{"compound": "CoSbP", "space_group": "P21/c", "method": "r2SCAN", "mean Bader charge (Co) [e]": -0.01, "mean Bader charge (Sb) [e]": 0.41, "mean Bader charge (P) [e]": -0.39}